PdRuFe₄ intermetallic (Cmme), 2/2 SL by MACE-MPA-0 (machine-learned potential) => volume 13.2 Å³/atom
MoSe2, sheet, two layers, turned 180°, Se over Se by HSE06@PBE => electron affinity 3.52 eV
MgCdGe₂As₄ (I4̄), 1/1 SL by r2SCAN meta-GGA => formation energy -0.26 eV/atom
Zn₂SnSiO₆ (R3) by DFT (PBEsol) => formation energy -1.89 eV/atom
ordered Hf₀.₅Ti₀.₅Ge (Amm2) by rev-vdW-DF2 => formation energy -0.46 eV/atom
Ru2Cu (P-3m1) by DFT (PBEsol) => density of states within about 0.4 eV of the Fermi level 1.028 states/eV per atom
HgZnSiSe₂S₂ (C2), 1/1 SL by PET-OMAD-S (machine-learned potential) => shear modulus (Hill average) 20.69 GPa, Young's modulus (Hill average) 52.94 GPa, highest zone-centre vibration of the computed cell 465.4 cm⁻¹, Poisson's ratio (Hill average) 0.279, longitudinal speed of sound in a polycrystal 3.532 km/s, transverse speed of sound in a polycrystal 1.955 km/s
wolframite-type ScNbO₄ (P2/c) by DFT-LDA => volume 11.1 Å³/atom
ScInB₂N₄ (P3m1), 1/1 SL by DFT (PBE) => mean electron effective mass 0.39 m_e
Na₆ZnAlSn intermetallic (Cm), 1/1 SL by DFT (PBE) => formation energy -0.03 eV/atom
CaAlIn intermetallic (P4̄m2), 2/2 SL by DFT (PBEsol) => density of states within about 0.4 eV of the Fermi level 0.501 states/eV per atom
lead iodide (PbI₂), atomically thin sheet, two monolayers in the same orientation, iodine above iodine by HSEsol => theoretical band gap 3.09 eV
Cd₂AsI, atomically thin sheet, bilayer, parallel stacking, I over As by HSE06@PBE (remark: doubtful) => ionization energy 4.56 eV
calcium antimonide (CaSb₂) (Cmcm) by DFT (PBE) => density of states within about 0.4 eV of the Fermi level 0.313 states/eV per atom
MnFeCo (I4mm) by DFT (PBE) (remark: doubtful: the cells may be in different spin or electronic states, so their differences needn't come from the stated change) => density of states within about 0.4 eV of the Fermi level 1.420 states/eV per atom, spin polarisation near the Fermi level -21.21 %, largest spin moment on one atom 1.982 μB
platinum selenide (PtSe₂), atomically thin sheet, bilayer, 180° twist, Se on top of Se by PBE+D3(BJ) => lattice constant a 3.703 Å, mean distance to the nearest neighbour 2.516 Å, height between the outermost atoms 8.896 Å, spacing of the two layers' centres 6.239 Å